First-principles data

[r²SCAN+rVV10] single Ca atom on free-standing monolayer 1H-MoSe2 with one Se of the top layer substituted by O (remark: this method missed its lab check): E_bind at the most favourable binding site, free-atom reference, positive when bound = 2.61 eV, E_TS − E_free atom for penetration through the sheet = 1.64 eV, lowest-energy-site energy with respect to bulk calcium = -0.37 eV, transition-state energy of through-layer migration, bulk calcium as reference = 3.87 eV, energy of the lowest-energy site referenced to the adatom on the pristine sheet = -1.18 eV, transition-state energy for passing through the sheet, relative to an adatom on the pristine sheet = 3.06 eV
[LAK on r²SCAN geometries] amorphous Ga-Zn mixed oxide with a molar Ga-to-Zn ratio of 1:5, O atom (bonded to 1 Ga and 3 Zn; 3.43 Å from the defect) at interstitial H (charge -1; as a hydroxyl; nearest metals Zn at 2.4 Å, Ga at 2.4 Å, Zn at 2.5 Å, Zn at 2.7 Å and Zn at 2.7 Å) (remark: such values missed their lab check; a learned potential made the glass; metals trap two of the electrons, and in HSE06 such forms are almost never as stable as charge +1; includes a lasting rearrangement of the glass): C_Q(¹⁷O) = 2.63 MHz
[DFT (r2SCAN)] low-density a-InGaZnO4 (ρ = 4.75 g/cm³), O vacancy holding two H (charge 0) (remark: not checked against measurements; a learned potential made the glass; with the core hole its sign may differ; some sites include a lasting rearrangement of the glass): initial-state O 1s core-electron binding energy shift (ΔCEBE) from the same atoms in the defect-free host, averaged over O within 4 Å of the defect, mean of 10 sites sampled = 0.01 eV, initial-state O 1s core-level shift (CLS) in binding energy, averaged over O within a 4 Å radius of the defect versus the same atoms in the pristine host, lowest among 10 defect sites = -0.13 eV, ΔBE(O 1s) (initial state, with defect minus without for the same atoms, mean over O at r ≤ 4 Å from the defect, max over 10 sites) = 0.11 eV, 1σ spread of the initial-state O 1s core-level shift over 10 defect sites, each averaged over all O within 4 Å of the defect, referenced to the same atoms without the defect = 0.07 eV
[r²SCAN on HSE06 geometries] alpha-Al2O3 in R-3c, no. 167, O_i–Hf_Al, charge +2, spin 1/2, about C1 symmetry, nucleus: O with 1 O at 1.35 Å and 3 Al at 1.90 to 2.14 Å, 1.35 Å from the atom with the most spin: ¹⁷O quadrupolar coupling constant C_Q = -16.2 MHz, net spin within the atom's Voronoi cell = 0.134 electrons
[rev-vdW-DF2] H-terminated Ge(111) (one H per surface Ge atom), band of the bend of GeH bonded to three Ge (8 modes per cell) at the reacting site after the step Ge-H* + MoO2Cl2 → Ge-MoO2Cl* + HCl, 1.2 nm² cell (remark: the product may have lower forms): harmonic freq. (intensity-weighted avg.) = 537 1/cm
[LAK on r²SCAN geometries] O-doped Ge (Fd-3m, 6.8×10²⁰ cm⁻³, 1.56 at.% substitutional O), periodic array of neutral dopants, at the undoped r2SCAN lattice, site symmetry mm2, no spin-orbit coupling, conduction band edge taken at L (remark: not checked against measurements; another form is close in energy, and other methods may prefer it; one dopant per cell can't show mixed charge states): number of mobile carriers per dopant in the bands of the host = 0.00
[rev-vdW-DF2] SiHCl3 on Si-precovered (8.9 nm⁻²), Si-terminated Mo3Si(110), 1.35 nm² cell: Cl–Si bond distance in the adsorbate = 2.05 Å, Si–H bond distance in the adsorbate = 1.48 Å
[r²SCAN+rVV10 + harmonic transition-state theory on rescaled r²SCAN geometries and vibrations] CNTi2 in I4_1/amd, no. 141, interstitial boron (B_i) diffusion, in the slowest direction, along [001] (remark: not checked against measurements; most of the impurity would be trapped at vacancies, so a measured diffusivity would be lower): log10 diffusivity (m²/s, T = 100 °C) = -23.0, log10 diffusivity (m²/s, T = 400 °C) = -15.7, log10 diffusivity (m²/s, T = 800 °C) = -12.3, diffusion E_a (local Arrhenius slope, 400 °C) = 1.22 eV, common logarithm of the diffusion frequency factor D₀ in m²/s at 400 °C = -6.5
[r²SCAN with a full core hole] In-Ga-Zn oxide (amorphous, 3:1:1 metal atomic ratio), O atom (of those within 4 Å) whose 1s level changes most at an O vacancy (charge +2) (remark: such values missed their lab check; a learned potential made the glass; some sites aren't minima in HSE06; some sites include a lasting rearrangement of the glass): standard deviation (1σ) of the O K-edge absorption centroid shift over 34 sites = 0.15 eV, ΔE_centroid(O K-edge), defect minus pristine at the same atom, mean of 5 sites bonded to 2 In, 1 Ga and 1 Zn = -0.17 eV, averaged shift in the mean absorption energy of the O K edge relative to the same atom without the defect, 4 sites bonded to 3 In = -0.16 eV, averaged shift in the mean absorption energy of the O K edge relative to the same atom without the defect, 4 sites bonded to 4 In = -0.16 eV, ΔE_centroid(O K-edge), defect minus pristine at the same atom, mean of 5 sites bonded to 1 In, 1 Ga and 1 Zn = -0.06 eV
[PBE0-D3(BJ)/SMD//B3LYP-D4] oxidative attack of H2O2 on the Ga–As bond of the Ga(OH)2(H2O)–AsH2 cluster model of GaAs in water, 6 further explicit waters, etchant at 1 mol/L, multistep oxidation (remark: this method missed its lab check; the change with temperature is unreliable; the metal has fewer neighbors than in many solids, so may react far more easily than its film; the metal may hold too few waters; ωB97M-V's barriers on metals are below measured ones): log10 k (Eyring, per bond, k in s⁻¹, 80 °C, 1 M etchant) = -1.9
[DLPNO-CCSD(T)/CBS//B3LYP-D4 plus ωB97M-V/SMD solvation] Ga–P bond scission in Ga(OH)2(H2O)-PH2, a molecular model of GaP, via acidic hydrolysis with H3O⁺ in water, 1 further explicit water, etchant at 1 mol/L, hydrolysis (remark: this method missed its lab check; includes the metal's uptake of water; the metal may hold too few waters; with so few waters the separated reactants lie too high, so the etchant seems too reactive): Gibbs free energy of the product complex relative to the separated reactants at 25 °C = -17.5 kJ mol⁻¹
[r²SCAN on HSE06 geometries] rutile TiO2 in P42/mnm, Cr on Ti's site, charge +1, spin 1/2, about C1 symmetry, nucleus: Cr with 6 O at 1.62 to 2.25 Å, part of the defect and with the most spin (remark: not checked against measurements): ⁵³Cr quadrupole coupling constant = -37.2 MHz
[RPBE//rev-vdW-DF2] reaction Ru(acac)2(CO)2* → Ru(acac)(CO)2* + acac* on Ru(10-15), acac: acetylacetonate (remark: this method puts whole depositions too far uphill): ΔE_rxn (species adsorbed separately) = -2.48 eV
[rev-vdW-DF2] PFO(ads) → PF(ads) + O(ads) on the Co(0001) surface: O–P distance in the transition state, breaking bond = 2.00 Å, absolute value of the transition-state imaginary frequency, frozen slab = 308 1/cm, Q_ads^TS (Bader, net) = -0.80 e, ΔE_ZPE‡ for the forward reaction = -0.04 eV
[r²SCAN+rVV10] a-Si4O5N2, reaction Si-O + HCl → Si-Cl + H-O of one molecule with one Si-O bond, at one 1.61 Å bond picked as typical, with the attacked Si bonded to 2 O and 2 N, and the leaving O to 2 Si at an angle of 167° to the bond (remark: this method missed its lab check on reaction energies; a learned potential made the glass): reaction energy relative to the gas-phase molecule and the pristine glass (negative = exothermic) = 1.13 eV
[RPBE on rescaled rev-vdW-DF2 geometries] Zr substituting for one Si atom at a depth of 3.1 Å in Si-terminated PtSi(011), axes b < a < c (remark: the same calculation in rev-vdW-DF2 missed its lab check on pure metals): energy to replace one silicon atom with zirconium using the elemental solids as reservoirs = -0.17 eV, segregation energy ΔE_seg referenced to a like site 5.1 Å beneath the surface (negative values favour this site) = -0.46 eV